Calculated properties

Y$_2$Au$_4$ZnSi$_3$ in P$\bar{4}$m2, #115 / r²SCAN / wavelength of the dip in R(λ) 660 nm / reflectivity at the dip 42 %